Simulation summary

| Formula | Theory | Result |
|---|---|---|
| a Σ5(210) grain boundary in Mo | r2SCAN (VASP, on a learned potential's structure, coarse mesh) | boundary energy 2.215 J/m² |
| (10-12) ruthenium grain boundary | r2SCAN meta-GGA | boundary energy 1.002 J/m²; excess volume 0.0906 Å; specific resistance 0.56 fΩ m² |
| Σ5 (100) twist grain boundary in Cu (structure 2) | r2SCAN meta-GGA | boundary energy 1.035 J/m²; excess volume 0.430 Å; specific resistance 0.186 fΩ m² |